{"formula": "3C-silicon carbide", "sg": "F4̄3m, No. 216", "case": "point defect Siᵢ, in its lowest form at each charge", "xc": "HSE06 hybrid DFT", "remark": "the spin is unsure; not checked against measurements", "relaxation volume (charge +2, Fermi level at the valence band top) [Å³]": 8.2, "relaxation volume (charge +2, Fermi level at the conduction band bottom) [Å³]": 7.4, "slope of the formation energy with tensile biaxial strain in the (001) plane (charge +2, Fermi level at the valence band top) [meV/%]": -157, "slope of the formation energy with tensile strain under uniaxial stress along [110] (charge +2, Fermi level at the valence band top, minimum over orientations) [meV/%]": -89, "slope of the formation energy with tensile strain under uniaxial stress along [110] (charge +2, Fermi level at the valence band top, maximum over orientations) [meV/%]": -77}
{"formula": "vanadium disilicide", "sg": "P6₂22, No. 180", "case": "point defect Oᵢ", "xc": "r2SCAN meta-GGA", "relaxation volume (243-site supercell) [Å³]": 11.9, "distance from the defect atom to the nearest Si atom [Å]": 1.69, "Bader charge of the O defect atom [e]": -1.71}
{"formula": "rutile germania", "case": "point defect Co_Ge, in its lowest form at each charge", "xc": "r2SCAN meta-GGA", "remark": "not checked against measurements", "relaxation volume (charge -2, Fermi level at the valence band top) [Å³]": 7.3, "relaxation volume (charge -2, Fermi level at the conduction band bottom) [Å³]": -9.1}
{"formula": "zinc-blende SiGe", "sg": "F-43m", "case": "interstitial Mn, an ordered alloy, in the lowest form on its migration path", "xc": "r2SCAN meta-GGA", "remark": "not checked against measurements", "relaxation volume (charge +1, Fermi level at the valence band top) [Å³]": 8.6, "relaxation volume (charge +1, Fermi level at the conduction band bottom) [Å³]": 5.8}
{"formula": "wurtzite gallium nitride", "case": "point defect Na_Ga, in its lowest form at each charge", "xc": "r2SCAN meta-GGA", "remark": "not checked against measurements", "relaxation volume (charge 0) [Å³]": 7.9, "slope of the formation energy with tensile biaxial strain in the (001) plane (charge 0) [meV/%]": -129, "slope of the formation energy with tensile strain under uniaxial stress along [100] (charge 0) [meV/%]": -43}
{"formula": "w-aluminum nitride", "case": "point defect Znᵢ, in the lowest form on its migration path", "xc": "r2SCAN meta-GGA", "remark": "a rival form or path lies close; not checked against measurements", "relaxation volume (charge +2, Fermi level at the valence band top) [Å³]": 12.1, "relaxation volume (charge +2, Fermi level at the conduction band bottom) [Å³]": 25.6}
{"formula": "face-centered cubic platinum", "case": "point defect Al_Pt", "xc": "RPBE", "remark": "the same calculation in PBEsol missed its lab check", "relaxation volume [Å³]": -2.0, "slope of the formation energy with tensile biaxial strain in the (111) plane [meV/%]": 22, "slope of the formation energy with tensile strain under uniaxial stress along [100] [meV/%]": 5}
{"formula": "c-silicon", "case": "point defect Tcᵢ, in its lowest form at each charge", "xc": "HSE06 hybrid DFT", "relaxation volume (charge +1, Fermi level at the valence band top) [Å³]": 2.0, "relaxation volume (charge +1, Fermi level at the conduction band bottom) [Å³]": -0.8, "slope of the formation energy with tensile biaxial strain in the (001) plane (charge +1, Fermi level at the valence band top) [meV/%]": -16, "slope of the formation energy with tensile strain under uniaxial stress along [110] (charge +1, Fermi level at the valence band top) [meV/%]": -7}
{"formula": "A-type lanthana", "case": "point defect Fe_La, in its lowest form at each charge", "xc": "r2SCAN meta-GGA", "remark": "not checked against measurements", "relaxation volume (charge +2, Fermi level at the valence band top) [Å³]": -1.7, "relaxation volume (charge +2, Fermi level at the conduction band bottom) [Å³]": -1.1}
{"formula": "Cu", "sg": "Fm-3m", "case": "Ge on Cu's site", "xc": "DFT (PBEsol)", "remark": "this method missed its lab check", "relaxation volume [Å³]": 3.5, "slope of the formation energy with tensile biaxial strain in the (111) plane [meV/%]": -47, "slope of the formation energy with tensile strain under uniaxial stress along [100] [meV/%]": -6}
{"formula": "wurtzite zinc oxide", "case": "point defect Ru_Zn, in its lowest form at each charge", "xc": "HSEsol", "remark": "not checked against measurements", "relaxation volume (charge 0) [Å³]": 6.0, "slope of the formation energy with tensile biaxial strain in the (001) plane (charge 0) [meV/%]": -74, "slope of the formation energy with tensile strain under uniaxial stress along [100] (charge 0, minimum over orientations) [meV/%]": -36, "slope of the formation energy with tensile strain under uniaxial stress along [100] (charge 0, maximum over orientations) [meV/%]": -12}
{"formula": "IGZO", "sg": "P2/m, No. 10", "case": "point defect Hg_Ga, with its cations ordered, in its lowest form at each charge", "xc": "DD-r2SCAN", "remark": "not checked against measurements", "relaxation volume (charge -1, Fermi level at the valence band top) [Å³]": 12.4, "relaxation volume (charge -1, Fermi level at the conduction band bottom) [Å³]": 8.7, "slope of the formation energy with tensile biaxial strain in the (001) plane (charge -1, Fermi level at the valence band top) [meV/%]": -164, "slope of the formation energy with tensile strain under uniaxial stress along [100] (charge -1, Fermi level at the valence band top) [meV/%]": -23}
{"formula": "hafnia", "sg": "Pca2₁, No. 29", "case": "(N_O–Hᵢ) defect complex, in its lowest form at each charge", "xc": "DD-r2SCAN", "remark": "not checked against measurements", "relaxation volume (charge -2, Fermi level at the valence band top) [Å³]": 6.6, "relaxation volume (charge -2, Fermi level at the conduction band bottom) [Å³]": 3.0, "slope of the formation energy with tensile biaxial strain in the (001) plane (charge -2, Fermi level at the valence band top) [meV/%]": -72, "slope of the formation energy with tensile strain under uniaxial stress along [100] (charge -2, Fermi level at the valence band top) [meV/%]": 38}
{"formula": "sapphire (aluminum oxide)", "case": "point defect Ca_Al, in its lowest form at each charge", "xc": "r2SCAN meta-GGA", "remark": "not checked against measurements", "relaxation volume (charge 0) [Å³]": 12.4}
{"formula": "cubic diamond (carbon)", "case": "(Va_C–Va_C) defect complex, in its lowest form at each charge", "xc": "HSE06 hybrid DFT", "remark": "the spin is unsure", "relaxation volume (charge 0) [Å³]": -0.1, "slope of the formation energy with tensile biaxial strain in the (001) plane (charge 0, minimum over orientations) [meV/%]": -111, "slope of the formation energy with tensile biaxial strain in the (001) plane (charge 0, maximum over orientations) [meV/%]": 65, "slope of the formation energy with tensile strain under uniaxial stress along [110] (charge 0, minimum over orientations) [meV/%]": -110, "slope of the formation energy with tensile strain under uniaxial stress along [110] (charge 0, maximum over orientations) [meV/%]": 83}
{"formula": "germanium-I", "case": "point defect O_Ge, in its lowest form at each charge", "xc": "r2SCAN meta-GGA", "relaxation volume (charge 0) [Å³]": -12.6, "slope of the formation energy with tensile biaxial strain in the (001) plane (charge 0, minimum over orientations) [meV/%]": -7, "slope of the formation energy with tensile biaxial strain in the (001) plane (charge 0, maximum over orientations) [meV/%]": 235, "slope of the formation energy with tensile strain under uniaxial stress along [110] (charge 0, minimum over orientations) [meV/%]": -3, "slope of the formation energy with tensile strain under uniaxial stress along [110] (charge 0, maximum over orientations) [meV/%]": 115}